* bare Co(0001), W atom (in Cl3OW; bonded to O and 3 Cl, and to 3 Co of the surface) of reacted WOCl4 (split into Cl3OW (on Co) and Cl (on Co)), coverage 1.19 per nm²: PBEsol ΔSCF on r2SCAN+rVV10 geometries (remark: not checked against measurements; other products may be lower; less sure for a transition metal in a compound) vacuum-referenced W 4f7/2 BE shift (WF of the adsorbate-free surface added) from W coordinated to O and 4 Cl in WOCl4 vapor -4.73 eV
* bare (110) surface of In0.5Ga0.5As, etch step *InCl + HCl(g) → *InCl-Cl + H (on 1 As) (HCl splitting its H-Cl bond; once the site has reacted with 1 HCl), 1.46 nm² supercell: r2SCAN+rVV10 (remark: not checked against measurements; other bonds change too; the alloy is an ordered stand-in; the product isn't quite the equation's) energy of the product state with respect to the non-interacting reactants -1.06 eV